Calculated properties

DFT-HSE06 run on ScPd2Sb (Fm-3m, #225) finished: calculated band gap with SOC = 0.00 eV
DFT-r2SCAN run on Pd2AuBi2 (C2/m) finished: unscreened Drude plasma energy = 4.70 eV, minimum unscreened plasma energy over polarizations = 4.49 eV, lowest plasmon energy = 9.69 eV, −ε1/ε2 at 633 nm = 0.26, solar absorptance αs (opaque) = 34 %, visible light transmittance of a 10 nm film = 19 %
r²SCAN+rVV10 run on RbBaPaS4 (I4mm, #107) finished: shortest Pa–S distance = 2.55 Å, shortest Ba–S distance = 3.11 Å, shortest Rb–S distance = 3.17 Å
r²SCAN+rVV10 run on FeSc4Br5 (P42/nnm) finished: distance to the convex hull = 0.0 meV atom⁻¹, cohesive energy = 4.33 eV atom⁻¹, ρ_calc = 4.40 g cm⁻³
DFT-HSE06 run on Ac2TcO6 (P21/c, #14) finished: calculated energy gap = 1.30 eV
DFT-r2SCAN run on CaIrSb (Pnma, #62) finished: Bader volume averaged over Ca sites = 13.3 Å3, Bader volume averaged over Ir sites = 27.5 Å3, Bader volume averaged over Sb sites = 24.0 Å3
DFT-r2SCAN run on La3Pt2Cu4 (C2/m, #12) finished: PDOS(EF) of lanthanum 5d orbitals per eV per atom of La = 1.10, PDOS(EF) of lanthanum 4f orbitals per eV per atom of La = 0.10, PDOS(EF) of platinum 5d orbitals per eV per atom of Pt = 0.18, PDOS(EF) of copper 3d orbitals per eV per atom of Cu = 0.090
DFT-r2SCAN run on Sc3Au9Zn2 (Immm, #71) finished: width of the hyperbolic region = 0.00 eV, mean imaginary part of the interband dielectric function from 800 to 2500 nm = 49
DFT-r2SCAN run on LaRhS3 (Pnma) finished: hole mass along the b-axis = 0.73 m0, hole effective mass along [001] = 1.9 m0, a-axis hole effective mass = 2.9 m0
DFT-r2SCAN run on TiNi4Ga (C2/m, #12) finished: compression modulus = 194 GPa
DFT-r2SCAN run on ScTiAl2 (P4/mmm, #123) finished: Bader volume averaged over Sc sites = 12.6 Å3, Bader volume averaged over Ti sites = 13.2 Å3, Bader volume averaged over Al sites = 22.3 Å3
DFT-r2SCAN run on Ti3WIr2 (Cmmm, #65) finished: density of states at the Fermi level = 0.34 per eV per atom